Compound & Space group & System & Theory & Remark & Result \\
\hline
calcium gallium arsenide CaGa₂As₂ & P2₁/c, no. 14 & - & PBEsol & - & volume per atom 22.1 Å3/atom \\
Ge₂Bi₂Te₅ & R3m, no. 160 & (0001) biaxial strain, ε_∥ = +2%, ε_⊥ = 0 & rev-vdW-DF2 & - & energy difference ΔE with respect to the unstrained lattice 6.308 meV per atom; mean biaxial stress (tension positive) 1.580 GPa \\
GeSi₅ & I4̄m2, no. 119 & ε_biax = -1.5% in the (110) plane & PBE & - & volume per atom 20.5 Å3/atom \\
intermetallic CaMg₄Y & P6̄m2, no. 187 & ε_biax = +1.6% in the (0001) plane & PBEsol & - & density of states N(E) averaged over approximately E_F ± 0.4 eV 0.843 states/eV per atom; energy difference ΔE with respect to the unstrained lattice 3.074 meV per atom; mean biaxial stress (tension positive) 1.178 GPa \\
hafnium tin oxide HfSnO₄ & R3̄m, no. 166 & - & PBEsol & - & lattice parameter a 3.543 Å; lattice parameter c 35.87 Å; D_calc 9.227 g cm⁻³; nearest-neighbor distance averaged over all atoms 2.180 Å; minimum Sn–neighbor distance d_min 2.181 Å \\
InPS₂Te₂ & C2, no. 5 & ε_biax = -1% in the (001) plane & PBE+D3(BJ) & doubtful: the gap is so narrow that the bands may be inverted & harmonic average of the effective mass of holes over crystal directions 0.643 m_0 \\
ZrGe₃O₈ & Pmmm, no. 47 & - & PBEsol & - & volume per atom 10.4 Å3/atom \\
O3-lithium titanium disulfide & - & - & PBE & doubtful & density of states N(E) averaged over approximately E_F ± 0.2 eV 0.573 states/eV per atom; DOS spin polarization near E_F 16.45 %; maximum local spin moment 0.202 Bohr magnetons \\